optB86b-vdW run on trigonal Mo2HfSiC4 [P3m1] finished: formation energy from the elements = 0.08 eV per atom
MACE-MPA-0 (machine-learned potential) run on tetragonal AgKC2 [P4/mmm] finished: formation energy from the elements = 0.27 eV per atom